Simulation summary

When Sn2Hg2SeTe3 in No. 166 is calculated with PET-OMAD-S (machine-learned potential), the formation energy from the elements is -0.19 eV/atom. When Sc2MnCdC in No. 123 is calculated with SOGGA (remark: not the ground state; doubtful: it includes the strain energy of another functional's geometry), the formation energy from the elements is -0.37 eV/atom. We ran r2SCAN+D3(BJ) on AsSb in No. 225 and found that its formation energy from the elements is 0.05 eV/atom. We ran SevenNet-l3i5+D3(BJ) (machine-learned potential) on C16H12Se2 in No. 4 and found that its formation energy from the elements is 0.00 eV/atom. We ran PET-OMat-S (machine-learned potential) on Cs2NaCrI6 in No. 164 and found that its formation energy from the elements is -1.18 eV/atom. When Ag12In3Sn in No. 123 is calculated with DFT (r2SCAN), the formation energy from the elements is -0.02 eV/atom. When In3TiSn2O6 in C2/c is calculated with BEEF-vdW (remark: doubtful: it includes the strain energy of another functional's geometry), the formation energy from the elements is -1.37 eV/atom. When Li4CdN2 in No. 12 is calculated with DFT-LDA (remark: doubtful: it includes the strain energy of another functional's geometry), the formation energy from the elements is -0.48 eV/atom. We ran DFT (PBEsol) on V2TaMn3 in No. 123 and found that its formation energy from the elements is -0.27 eV/atom. We ran DFT (PBEsol) on VHg2 in No. 139 and found that its formation energy from the elements is 0.26 eV/atom. When Ca6Fe2O in No. 225 is calculated with DFT (PBEsol), the formation energy from the elements is -0.19 eV/atom. We ran rev-vdW-DF2 on SiH4 in No. 217 and found that its formation energy from the elements is 0.02 eV/atom. We ran SCAN on In5Br4I in No. 12 (remark: doubtful: it includes the strain energy of another functional's geometry) and found that its formation energy from the elements is -0.75 eV/atom. When CuV3O8 in No. 12 is calculated with DFT (PBEsol), the formation energy from the elements is -2.05 eV/atom. We ran hybrid DFT (HSE06) on MnFe3Co3Pt in P4mm (remark: not the ground state; doubtful: it relaxed to a cell whose proportions differ from the given one's by over 8%) and found that its formation energy from the elements is -0.24 eV/atom. We ran DFT (r2SCAN) on Ba3Au2Zn2P4 in No. 164 and found that its formation energy from the elements is -0.91 eV/atom. When Ba2LaTaO6 in No. 25 is calculated with DFT (PBEsol), the formation energy from the elements is -3.07 eV/atom. When Sc2Rh4CdAl in No. 123 is calculated with MACE-MPA-0 (machine-learned potential), the formation energy from the elements is -0.86 eV/atom. When Nb4Mn4Ni4Tl3Ga in P-43m is calculated with WC (remark: not the ground state; doubtful: it includes the strain energy of another functional's geometry), the formation energy from the elements is 0.19 eV/atom. We ran r2SCAN+D3(BJ) on NbW3Se6Te2 in No. 156 and found that its formation energy from the elements is -0.55 eV/atom. We ran SevenNet-0 (machine-learned potential) on PtRuNiSi3 in No. 6 (remark: doubtful: it relaxed to a cell whose proportions differ from the given one's by over 8%) and found that its formation energy from the elements is -0.54 eV/atom. When Pt2PdMn3 in No. 156 (FM state) is calculated with DFT (PBEsol), the formation energy from the elements is 0.06 eV/atom. We ran DFT (PBEsol) on MnCu2Ga in No. 216 and found that its formation energy from the elements is -0.02 eV/atom. We ran DFT-LDA on WAl5 in No. 155 and found that its formation energy from the elements is -0.16 eV/atom.